Simulation summary

Q: What does optB88-vdW//r2SCAN+rVV10 give for the reaction Hf(NMe2)4 → C8H23HfN4* + H* (by C-H scission; Hf(NMe2)4 = tetrakis(dimethylamido)hafnium) on disordered RuO2/Ru(0001) with 3.8 OH nm⁻², a stand-in for ruthenium's native oxide (supercell area of 1.57 nm²) (remark: r2SCAN+rVV10 missed its lab check on barriers; its electronic state is in doubt; one patch of a glass that a learned potential made)?
A: The TS energy relative to separated reactants is -2.37 eV.

Task: estimate the r2SCAN+rVV10 result for an unsupported (011) thin film of polar orthorhombic HfO2 (space group Pmn21) with a thickness of 5 metal-atom layers (indexed on a 3.4 × 5.1 × 3.8 Å cell, with 1 × (OH⁻ added on the positive face and H⁺ added on the negative face) per 43 Å² cell, faces named by its polarization as cut) (remark: not checked against measurements; the film left that phase as it relaxed, and what it became depends on the search).
Answer: layer-averaged bond length for cation layer 1 (layer 1 at the positive polar face) 2.112 angstrom, layer-averaged bond length for cation layer 2 (layer 1 at the positive polar face) 2.136 angstrom, layer-averaged bond length for cation layer 3 (layer 1 at the positive polar face) 2.124 angstrom, layer-averaged bond length for cation layer 4 (layer 1 at the positive polar face) 2.121 angstrom and layer-averaged bond length for cation layer 5 (layer 1 at the positive polar face) 2.134 angstrom

Task: estimate the r2SCAN+rVV10 result for h-BN-like Al0.75Sc0.25N with 16.7% Ga substitution on the cation sublattice, layers constrained to be planar (fully relaxed Al28Sc12Ga8N48 supercell, one special quasi-random structure).
Answer: N effective coordination number 4.5 and average bond length lav of N 2.003 angstrom

Task: estimate the HSE06 result for H interstitial in an amorphous In-Ga mixed oxide (In:Ga = 3:1 by moles of metal) (remark: a learned potential made the glass; not checked against measurements; the RPA puts such levels lower in energy; some of its traps are shallow in r2SCAN, and may ionise in a larger cell).
Answer: spread (1σ) of the +1/-1 defect transition level over sites 0.22 eV, standard deviation among sites of the charge-state transition level (+1/-1), after any energetically downhill hop in either charge state 0.19 eV and site-to-site standard deviation of the charge transition level ε(+1/-1) with the -1 state restricted to the hydride 0.20 eV

Task: estimate the CCSD(T)-corrected RPA+rSE//r2SCAN+rVV10 result for HfCl4 adsorbed on bare α-quartz SiO2(0001), closed by siloxane bridges (coverage 0.70 per nm², intact) (remark: not checked against measurements).
Answer: adsorption energy (negative if bound) -0.35 eV

Task: estimate the HSE06 result for Au substituting for Si in β-SiC.
Answer: r_min(Au–C), charge state q = +2 2.08 angstrom, Au off-site displacement, q = +2 0.02 angstrom, r_min(Au–C), charge state q = +1 2.09 angstrom, Au off-site displacement, q = +1 0.01 angstrom, r_min(Au–C), charge state q = 0 2.12 angstrom and Au off-site displacement, q = 0 0.01 angstrom

Task: estimate the HSE06-D3(BJ)//r2SCAN+rVV10 result for the etch step (*Si)SiF3 + HF(g) → *SiH + SiF4(g) (HF breaking the last Si-Si back bond; once the site has reacted with 2 HF) on (2×1)-reconstructed Si0.5Ge0.5(100) surface with each dimer atom terminated by one hydrogen atom (initial-state bond distances at the Si site: 1.58, 1.59 and 1.59 Å to F, 2.33 Å to another Si, with the 2.33 Å bond breaking, surface cell of 1.22 nm²) (remark: not checked against measurements; may include the relief of strain in an etched pit; one random arrangement of the alloy).
Answer: ΔE (separated reactants → separated products) -1.21 eV, relative energy of the adsorbed product state (separated reactants = 0) -1.54 eV and energy required to desorb the volatile reaction product 0.33 eV

Task: estimate the r2SCAN+rVV10//rev-vdW-DF2 result for CH on Ru(10-15) (remark: the same calculation in rev-vdW-DF2 missed its lab check).
Answer: reaction energy of formation from gaseous CH4 and gaseous H2 0.41 eV

Task: estimate the HSE06 + Boltzmann transport with a constant mean free path result for HfPdGe in P21/m, no. 11 (r2SCAN-relaxed structure, b < a < c) (remark: not checked against measurements).
Answer: transverse orbital magnetoresistance ratio averaged over three axes for field times mean free path of 100 T nm 3.0 %, transverse orbital magnetoresistance ratio averaged over three axes for field times mean free path of 1000 T nm 85 %, orbital Δρ/ρ (B ∥ I, three-axis average, Bℓ = 100 T nm) 1.8 % and orbital Δρ/ρ (B ∥ I, three-axis average, Bℓ = 1000 T nm) 31 %

Q: What does PBEsol give for a rutile cell of 8 TiO2 formula units in which zirconium replaces 1 of the titanium atoms (single-domain pseudomorphic (101) film on MoO2, P1 symmetry, referred to the ideal rutile axes, at constant strain and 0 K) (remark: the same calculation in r2SCAN+rVV10 missed its lab check; for one orientation of the dopants; the cell is polar, so this may be a frozen ferroelectric's response; undoped rutile TiO2 comes out much too soft)?
A: The minimum principal static relative permittivity is 71.4, the intermediate principal static dielectric constant is 182 and the largest principal zero-frequency dielectric constant is 220.

Task: estimate the r²SCAN result for an In atom (bonded to 5 O; 3.82 Å from the defect) at an O vacancy (charge +2; the missing O was bonded to 3 In; nearest metals In at 1.9 Å, In at 2.2 Å, In at 2.6 Å, In at 3.5 Å and In at 3.7 Å) in non-crystalline In–Ga–Zn oxide with [In]:[Ga]:[Zn] = 10:1:1 (remark: not checked against measurements; a learned potential made the glass; the structure isn't a minimum in HSE06; includes a lasting rearrangement of the glass; without the cell's charged background, about 0.2 eV higher per unit of positive charge; with the core hole its sign may differ).
Answer: initial-state ΔBE(In 1s) vs. the In mean in the defect-free film 0.12 eV and In 1s binding energy shift in the initial-state approximation, relative to the same atom without the defect -0.32 eV

Q: What does RPBE//rev-vdW-DF2 give for an adlayer of cod on Al/Ir-terminated IrAl(110) (1.79 nm² cell, cod: 1,5-cyclooctadiene) (remark: not checked against measurements; a forced packing, past saturation)?
A: The average binding energy per adsorbate at 3.9 per nm², with negative meaning bound is 1.42 eV and the average binding energy per adsorbate at 4.5 per nm², with negative meaning bound is 2.75 eV.